DFT results

* breaking of the Si–O bond in the SiO2 model compound Si(OH)3-OSiH3 by HF combined with HCl under aqueous conditions, 3 more waters included explicitly, 1 mol dm⁻³ etchant with its components already associated, proceeds associatively: ωB97M-V/SMD//B3LYP-D4 (remark: this method missed its lab check) ΔG_RC relative to isolated reactants (T = 25 °C) 13.3 kJ mol⁻¹, Gibbs free energy of the first transition state (Si-F bond formation and H transfer) relative to the separated reactants at 25 °C 57.0 kJ mol⁻¹, Gibbs free energy at 25 °C of adduct intermediate Int1 referenced to the infinitely separated reactants 37.2 kJ mol⁻¹, G_rel of the 2nd TS (H transfer, 25 °C, reference: reactants at infinite separation) 40.7 kJ mol⁻¹, ΔG of the second intermediate vs. separated reactants (adduct, 25 °C) 31.5 kJ mol⁻¹, free energy of the product complex with respect to the isolated reactants at 25 °C 5.2 kJ mol⁻¹
* ferroelectric LiNbO3 in R3c, Mo on Li's site: HSE06 (remark: less sure for a partly filled d or f shell; the host's gap is unsure) (3+/2+) thermodynamic transition level above the valence band edge 3.18 eV, (3+/2+) thermodynamic transition level below the conduction band edge 2.05 eV, (2+/1+) thermodynamic transition level above the valence band edge 4.20 eV, (2+/1+) thermodynamic transition level below the conduction band edge 1.03 eV, (1+/1−) thermodynamic transition level above the valence band edge 4.30 eV, (1+/1−) thermodynamic transition level below the conduction band edge 0.93 eV
* diamond cubic Si in Fd-3m, Sb on Si's site, charge +1, no free-carrier scattering, 1e20 defects/cm³: r2SCAN + T-matrix and Boltzmann transport (remark: this method missed its lab check on dopants that give free carriers) 200 K lattice thermal conductivity 105 W m-1 K-1, 400 K lattice thermal conductivity 59.8 W m-1 K-1, 600 K lattice thermal conductivity 42.5 W m-1 K-1
* product complex of the gas-phase protolysis Al(N(CH3)2)3 + HCOOH → Al(N(CH3)2)2(HCOO) + HN(CH3)2, singlet state: ωB97M-V//ωB97X-D3(BJ) (remark: not checked against measurements) enthalpy at 298 K with respect to the infinitely separated reactants -210.2 kJ mol⁻¹
* amorphous In-Ga-Zn-O (In:Ga:Zn = 1:1:4), In atom (neighbours O at 2.11, 2.12, 2.13, 2.25 and 2.25 Å; nearest metal Ga at 3.25 Å; 4.98 Å from the defect) at an O vacancy (charge +1; the missing O was bonded to 4 Zn; nearest metals Zn at 1.9 Å, Zn at 1.9 Å, Zn at 2.7 Å, Zn at 2.7 Å and Zn at 3.4 Å): HSE06 on r2SCAN geometries (remark: not checked against measurements; a learned potential made the glass; it may ionize in a larger cell; this method's Ga and In couplings were 30 to 70% too small in two measured radicals; the isotropic part lacks core polarization; this form is never the stable one in HSE06) Fermi contact term for ¹¹⁵In 88.0 MHz, A_min(¹¹⁵In) (hyperfine principal value of smallest magnitude) 86.0 MHz, principal hyperfine parameter A_ii of ¹¹⁵In (second largest in magnitude) 86.0 MHz, principal hyperfine parameter A_ii of ¹¹⁵In (largest in magnitude) 92.0 MHz
* O vacancy near the interface of orthorhombic Hf0.5Zr0.5O2(100) on amorphous SiO2, 0.3 Å into the orthorhombic Hf0.5Zr0.5O2 from interface 2, at a site bonded to 1 Hf + 1 Si + 1 Zr: HSE06 (remark: one site in one model; the defect moves or rebonds away from this site; this method missed its lab check) (+2/0) charge transition level above the VBM of orthorhombic Hf0.5Zr0.5O2 3.84 eV, transition level below conduction band of orthorhombic Hf0.5Zr0.5O2 (+2/0) 1.73 eV, ε(+2/0) − E_VBM, a-SiO2 4.29 eV, E_C − E_t (+2/0, a-SiO2) 3.18 eV
* freestanding (010)-oriented Hf0.5Zr0.5O2 thin film 6 cation layers thick, cut from the ferroelectric orthorhombic Pca2_1 phase, polar direction c, Hf/Zr/Hf/Zr plane sequence, each surface loses 1 O per 27 Å² cell and gains 2 Cl per O lost: r2SCAN+rVV10 (remark: not checked against measurements) ⟨M–Cl⟩ bond length of 2-coordinated surface Cl atoms 2.61 angstrom, mean net Bader charge of surface Cl coordinated to 2 metal atoms -0.64 e, ⟨M–O⟩ bond length of 2-coordinated surface O atoms 1.91 angstrom, mean net Bader charge of surface O coordinated to 2 metal atoms -1.14 e, ⟨M–O⟩ bond length of 4-coordinated surface O atoms 2.18 angstrom, mean net Bader charge of surface O coordinated to 4 metal atoms -1.36 e
* low-density amorphous InGaZnO4 (5.24 g/cm³), O atom (bonded to 1 In, 1 Ga and 1 Zn; 3.67 Å from the defect) at an O vacancy holding two H (charge +2; as one H on metal and a hydroxyl; the missing O was bonded to 1 In, 1 Ga and 1 Zn; nearest metals Ga at 1.6 Å, Zn at 2.0 Å, Zn at 3.0 Å, In at 3.0 Å and In at 3.6 Å): HSE06 on r2SCAN geometries (remark: such values missed their lab check; a learned potential made the glass) ¹⁷O NMR quadrupolar coupling parameter C_Q 5.55 MHz
* amorphous In-Ga-Zn oxide (In:Ga:Zn = 4:1:1), O atom (bonded to 3 In and 1 Ga; 3.23 Å from the defect) at an O vacancy (charge 0; the missing O was bonded to 3 In and 1 Zn; nearest metals In at 1.9 Å, In at 2.0 Å, In at 2.4 Å, Zn at 2.7 Å and Ga at 3.6 Å): LAK on r2SCAN geometries (remark: such values missed their lab check; a learned potential made the glass; it may ionize in a larger cell) ¹⁷O NMR quadrupolar coupling parameter C_Q -2.00 MHz
* alpha-aluminum oxide, aluminum vacancy, charge +2, spin 3/2, about C1 symmetry, nucleus: Al with 6 O at 1.82 to 1.99 Å, 1.94 Å from the atom with the most spin: HSE06 (remark: a lower, rearranged state exists; the state is in doubt) ²⁷Al quadrupolar coupling constant 3.29 MHz, quadrupole asymmetry parameter 0.67, local spin population from Voronoi analysis -0.007 electrons, s contribution to the site's PAW-sphere spin magnetisation -0.003 electrons, net p-electron spin within the atom's projector augmented-wave sphere -0.004 electrons, atomic d spin population ρ_d (PAW sphere) -0.001 electrons
* α-cristobalite SiO2(101) with 4.9 Cl per nm², reaction SiMe3(NMe2) → SiMe3* + NMe2* (opening one of the surface's Si-O bonds; SiMe3(NMe2) = (dimethylamino)trimethylsilane), 1.63 nm² cell, gas at 10 Pa: transition-state theory on r2SCAN+rVV10 (remark: this method missed its lab check on sticking probabilities; with estimated vibrations) base-10 logarithm of the Arrhenius A factor for reaction from the adsorbed precursor state in s⁻¹ at 250 °C 9.2, log10 k_fwd (k_fwd in s⁻¹, adsorbed reactant) at 250 °C -17.8
* the aqueous equilibrium [Ta(OH)4(H2O)2]⁺ ⇌ [TaO(OH)3(H2O)2] + H⁺: r2SCAN-D4/SMD//B3LYP-D4 with 12 explicit outer waters (remark: the same calculation in ωB97M-V/SMD missed its lab check; the method's mean absolute error on like measurements is 2.6 log units) pK_a at 25 °C 2.8
* cubic zinc(II) selenide, oxygen at the selenium position: DD-RSH-CAM nearest-neighbour distance d_NN of O (neighbour: Zn), charge 0 2.07 angstrom, off-centre displacement of the O atom at charge 0 0.01 angstrom
* pseudomorphic Fe on bare TaC(100): RPBE (remark: the same calculation in r2SCAN+rVV10 missed its lab check on wetting) per-atom energy of deposited monolayer 1 relative to the unstrained bulk metal (negative if the film wets the substrate) 0.96 eV, layer 2 addition energy per atom, relative to the equilibrium bulk metal -0.49 eV, layer 3 addition energy per atom, relative to the equilibrium bulk metal 0.18 eV, formation energy of the first monolayer per unit area, from the bulk metal and the bare substrate 1.55 J/m², E_b per atom at 1 ML vs. free atoms (positive = bound) 3.31 eV
* bare copper(111), reaction [C6H5N]H* + SiH3(NiPr2) → [C6H5N]SiH3* + HNiPr2 (SiH3(NiPr2) = (diisopropylamino)silane) at a full inhibitor layer of aniline (bound by aniline → C6H6N* + ½ H2; 5.4 per nm²), less one molecule per cell,, supercell area 1.48 nm², p_gas = 10 Pa: transition-state theory on optB88-vdW//r2SCAN+rVV10 (remark: not checked against measurements; a higher saddle may lie on the way; an unconfirmed saddle; other bonds change too; with estimated vibrations) log10 of the site-normalized net reaction rate in s⁻¹ at 150 °C, with competing channels neglected -18.1, log10 of the site-normalized net reaction rate in s⁻¹ at 250 °C, with competing channels neglected -14.9, log10 of the site-normalized net reaction rate in s⁻¹ at 350 °C, with competing channels neglected -12.7
* Al/Co-terminated CoAl(110) with an adlayer of Cl atoms, A = 0.91 nm²: RPBE//rev-vdW-DF2 (remark: not checked against measurements) E_f per adsorbate at 9.9 nm⁻² (average, referenced to Cl2(g)) -1.43 eV
* YAg in No. 221, r2SCAN lattice parameters and atomic positions: r2SCAN + Boltzmann transport with a constant mean free path (remark: not checked against measurements) three-axis-averaged transverse orbital Δρ/ρ(0) at Bℓ = 100 T nm (ℓ the mean free path) 0.56 %, three-axis-averaged transverse orbital Δρ/ρ(0) at Bℓ = 1000 T nm (ℓ the mean free path) 19 %, longitudinal orbital MR ratio [ρ(B) − ρ(0)]/ρ(0) at Bℓ = 100 T nm, three-axis mean 0.17 %, longitudinal orbital MR ratio [ρ(B) − ρ(0)]/ρ(0) at Bℓ = 1000 T nm, three-axis mean 3.6 %
* CuAu-I ordered InGaAs2 in No. 115, gallium-on-arsenic antisite defect, In and Ga in alternate (001) planes (the real alloy is mostly random), charge 0, atom: In with 3 As at 2.61 to 2.74 Å and 1 Ga at 2.75 Å, 2.7 Å from the defect: HSE06 ΔSCF on r2SCAN geometries (remark: such values missed their lab check, which had only other elements; one k-point can split like atoms by about 0.3 eV) In 3d binding energy shift with respect to the pristine bulk -0.05 eV
* SiC (polytype 4H, P63mc) with 7.6×10²⁰ cm⁻³ of Ge impurities at 1.56% occupancy of the C sublattice, neutral dopant in a periodic supercell, quasi-cubic site with 4 Si neighbors, undoped r2SCAN lattice parameters, 3m site symmetry, without SOC: r2SCAN (remark: not checked against measurements; another form is close in energy, and other methods may prefer it) folding-corrected conduction band slope dE/dk relative to the undoped band's, at the energy one electron per dopant would fill up to 0.97, unfolded conduction-band spectral weight at the Fermi level expected for one electron per dopant 94 %, Ge-projected weight of the conduction band at the E_F expected for one electron per dopant 1.6 %, host CB weight on the substitution site before doping (at E_F for one electron per dopant) 0.7 %
* the gas-phase dissociative electron attachment e⁻ + CH3CCl3 → CCl3CH2⁻ (as loosely held pieces) + H, parent molecule: 1,1,1-trichloroethane: PBE0-D3(BJ)//ωB97X-D3(BJ) (remark: not checked against measurements) reaction threshold energy from thermochemistry at 0 K 0.91 eV
* elementary step *AlH3(N(CH3)3) → *AlH3 + *N(CH3)3 on the (110) surface of tungsten: harmonic transition-state theory on RPBE//rev-vdW-DF2 (remark: the barrier may be too low, as DFT didn't follow the whole path; it probably has a faster way to split) base-10 logarithm of the forward reaction rate constant in s⁻¹ at 200 °C -2.5, base-10 logarithm of the forward reaction rate constant in s⁻¹ at 300 °C 0.2, base-10 logarithm of the forward reaction rate constant in s⁻¹ at 400 °C 2.1, log10 of the site-normalized backward rate constant in s⁻¹ at unit coverages, 300 °C 6.1, log10 of the reactive sticking coefficient at 300 °C 0.0
* SiH4 adsorbate on the Ni/Si-terminated NiSi(111) facet: rev-vdW-DF2 ΔE_ZPE upon adsorption 0.02 eV, Bader charge on the adsorbate (net) -0.01 e, work function change upon adsorption at one adsorbate per 1.16 nm² -0.17 eV, wavenumber of the stiffest harmonic adsorbate mode 2184 1/cm
* a Si dangling bond (backed by two Si and one O) near the interface of HfO2/SiO2 on Si(001), 0.5 Å into the Si from interface 4, the lower (001) face of Si against SiO2, total charge 0, reaction: Si-H + H′2 → Si-H′ + HH′: r2SCAN+rVV10 + transition-state theory with a kT/h prefactor (remark: one path at one site in one model; the same calculation in HSE06 missed its lab check) zero-point-corrected log10 of the reverse reaction rate in s⁻¹ at 125 °C -15.8, zero-point-corrected log10 of the reverse reaction rate in s⁻¹ at 400 °C -3.9
* HCl-mediated Si–N bond cleavage in the Si(NHSiH3)2F-NHSiH3 cluster model of SiN_x in water, 3 more waters included explicitly, 1 mol dm⁻³ etchant with its components already associated, proceeds associatively: r2SCAN-D4/SMD//B3LYP-D4 (remark: this method missed its lab check; ωB97M-V's Si-N barriers are far below those from measured etch rates) effective activation Gibbs energy at 25 °C (maximum rise above the lowest preceding minimum, reactants and off-path minima included) 89.1 kJ mol⁻¹, common logarithm of the transition-state theory (TST) rate per bond per second with 1 molar pre-associated etchant at 25 °C -2.8
* wurtzite ZnO in P63mc, As on Zn's site, charge +3, no free-carrier scattering, 1e20 defects/cm³: r2SCAN + T-matrix and Boltzmann transport (remark: this method missed its lab check on dopants that give free carriers; the defect's scattering is probably a little low; the longest shear waves are probably too slow) mean phonon relaxation rate due to defect scattering at 0.5 THz 0.054 ns⁻¹, mean phonon relaxation rate due to defect scattering at 1 THz 0.78 ns⁻¹
* reaction IrO(EtCp)* → Ir(EtCp)* + O* on Ir(211): r2SCAN+rVV10//rev-vdW-DF2 (remark: the same calculation in rev-vdW-DF2 missed its lab check) activation energy (E_a) relative to the adsorbed reactant state 0.39 eV
* the aqueous cleavage of the Al-N bond of Al(OH)2(H2O)-NHAl(OH)2(H2O) (a cluster model of AlN) by F⁻, 3 further explicit waters, etchant at 1 mol/L, a path on which the metal first binds the new group: ωB97M-V/SMD//B3LYP-D4 (remark: this method missed its lab check; the change with temperature is unreliable; the metal has fewer neighbors than in many solids, so may react far more easily than its film; the metal may hold too few waters; ωB97M-V's barriers on metals are below measured ones; forms with a further bridge, which can be much lower, were left out) Gibbs free energy barrier at 80 °C (largest rise from the reactants or any preceding minimum) 52.1 kJ mol⁻¹, log10 of the per-bond transition state theory rate in s⁻¹ at 80 °C in 1 M etchant 5.2
* the reaction cyclo[CH2CH2CH2CHCHCH]* → chd* + H* on Si-terminated C49-TiSi2(021) (axes a < c < b), chd: 1,3-cyclohexadiene: optB88-vdW//rev-vdW-DF2 (remark: not checked against measurements; the surface itself rearranges) reaction energy E_rxn, non-interacting separate adsorbates 0.18 eV
* amorphous In-Ga-Zn-O (In:Ga:Zn = 3:1:1), O atom (bonded to 2 In and 1 Zn; 3.57 Å from the defect) at an O vacancy (charge 0; the missing O was bonded to 2 In and 1 Zn; nearest metals In at 1.3 Å, In at 2.2 Å, Zn at 2.8 Å, Ga at 3.2 Å and In at 3.5 Å): LAK on r2SCAN geometries (remark: such values missed their lab check; a learned potential made the glass; includes a lasting rearrangement of the glass) ¹⁷O NMR quadrupolar coupling parameter C_Q 3.75 MHz
* zinc-blende silicon carbide, manganese at the carbon position, Q = +2 e, N_unpaired = 3, Mn shifted off the lattice site (quasi-interstitial with adjacent vacancy), free-carrier scattering omitted, N_defect = 1 x 10^20 cm^-3: r2SCAN + T-matrix and Boltzmann transport (remark: this method missed its lab check on dopants that give free carriers; leaves out scattering by the defect's spin or reorientation; may not be converged in the phonon mesh) lattice thermal conductivity at 300 K with defect scattering from the mass difference only 279 W m-1 K-1
* the transition state of the gas-phase protolysis NbF5 + HCl → NbClF4 + HF, singlet path: ωB97X-D3(BJ) H···F separation in the nascent bond 1.20 angstrom, Mayer bond order (MBO) of the H–F bond being formed 0.39
* the reaction CH2CHCH* → CH2CHC* + H* on Ru(0001): harmonic transition-state theory on optB88-vdW//rev-vdW-DF2 (remark: the same calculation in rev-vdW-DF2 missed its lab check on barriers) base-10 logarithm of the forward reaction rate constant in s⁻¹ at 200 °C 11.1, base-10 logarithm of the forward reaction rate constant in s⁻¹ at 300 °C 11.5, base-10 logarithm of the forward reaction rate constant in s⁻¹ at 400 °C 11.8, log10 of the site-normalized backward rate constant in s⁻¹ at unit coverages, 300 °C 8.0